Computed values

formula; symmetry; case; functional; remark; result
BaRh2In(11-20) surface; #166; film 11.5 angstroms in thickness; r2SCAN+SOC; -; N(E) within ~0.2 eV of EF 0.589 states/eV per atom
SrBiAs(0 0 1) surface; #63; film 6.5 angstroms in thickness; DFT (r2SCAN); doubtful; N(E) within ~0.2 eV of EF 0.670 states/eV per atom
Sc3PdGe3(1 0 0) surface; #12; film 9.5 angstroms in thickness; DFT (r2SCAN); -; N(E) within ~0.2 eV of EF 0.613 states/eV per atom
magnesium silicide (Mg2Si); #129; (1 0 0) slab, film 8.3 angstroms in thickness; DFT (PBEsol); -; N(E) within ~0.2 eV of EF 0.225 states/eV per atom
V3Rh2Pt; P4/mmm; (110) surface, 7.6 Å film; HSEsol; -; N(E) within ~0.2 eV of EF 0.743 states/eV per atom
TiNb2; #63; -; DFT (PBEsol); -; N(E) within ~0.2 eV of EF 1.526 states/eV per atom
ScPt4Al3(11-20) surface; #166; film 4.3 angstroms in thickness; HSE12s; doubtful; N(E) within ~0.2 eV of EF 0.438 states/eV per atom
BaNiSnGe2(1 0 0) surface; #107; film 6.9 angstroms in thickness; DFT (PBEsol); -; N(E) within ~0.2 eV of EF 0.600 states/eV per atom
Fe2Pt2Ni5; -; (100) film, about 12 Å thick (on the ordered crystal's own axes), with Mn for the outermost Ni; DFT (PBEsol); -; "N(E) within ~0.2 eV of EF 1.073 states/eV per atom; spin polarization P close to the Fermi level -45.36 %; highest spin magnetic moment among all atomic sites 3.225 μ_B"
Mg6In8Ga(0001) surface; #148; film 12.2 angstroms in thickness; HSE12; doubtful; N(E) within ~0.2 eV of EF 0.282 states/eV per atom
Pt2Ag3(1 0 1) surface; #139; film 5.5 angstroms in thickness; hybrid DFT (HSE06); doubtful; N(E) within ~0.2 eV of EF 0.331 states/eV per atom
La5IrGa2(0 1 0) surface; #55; film 6.0 angstroms in thickness; hybrid DFT (HSE06); -; N(E) within ~0.2 eV of EF 0.653 states/eV per atom
Ti7Sn4(10-11) surface; #166; film 9.5 angstroms in thickness; DFT (r2SCAN); -; N(E) within ~0.2 eV of EF 1.012 states/eV per atom
MgNi6Ge6(10-11) surface; #191; film 3.8 angstroms in thickness; DFT (LDA); -; N(E) within ~0.2 eV of EF 0.597 states/eV per atom
PdAg2; Pnma; (001) surface, 18.1 Å film; hybrid DFT (HSE06); -; N(E) within ~0.2 eV of EF 0.237 states/eV per atom
Mg3Y3PtSi2; P-62m; (10-10) surface, 12.4 Å film; DFT (r2SCAN); -; N(E) within ~0.2 eV of EF 0.373 states/eV per atom
Ti2BN; #63; -; TASK; -; N(E) within ~0.2 eV of EF 0.325 states/eV per atom
TaMoN(11-20) surface; #160; film 7.4 angstroms in thickness; rev-vdW-DF2; -; N(E) within ~0.2 eV of EF 0.629 states/eV per atom
Pd4Au3Al; #139; -; DFT (PBEsol); -; "N(E) within ~0.2 eV of EF 0.207 states/eV per atom; shear modulus (VRH average) 49.89 GPa; Hill-averaged Young's modulus 137.4 GPa; elastic modulus C11 238.3 GPa; elastic modulus C12 135.1 GPa; elastic modulus C13 178.1 GPa"
HfAgGe2; P4/nmm; (100) surface, 5.8 Å film; DFT (r2SCAN); -; N(E) within ~0.2 eV of EF 0.547 states/eV per atom
Zr2CrZn(1 1 0) surface; #123; film 9.2 angstroms in thickness; BEEF-vdW; -; "N(E) within ~0.2 eV of EF 1.034 states/eV per atom; spin polarization P close to the Fermi level -37.02 %; highest spin magnetic moment among all atomic sites 2.704 μ_B"
Co2AgCu; R3m; (11-20) surface, 5.2 Å film; HSE12s; -; "N(E) within ~0.2 eV of EF 0.251 states/eV per atom; spin polarization P close to the Fermi level -3.72 %; highest spin magnetic moment among all atomic sites 2.476 μ_B"
Ni2CuAl; Pmmm; (110) surface, 6.2 Å film; optPBE-vdW; -; N(E) within ~0.2 eV of EF 0.429 states/eV per atom
CoNiGe; P-62m; -; DFT (r2SCAN); -; N(E) within ~0.2 eV of EF 0.880 states/eV per atom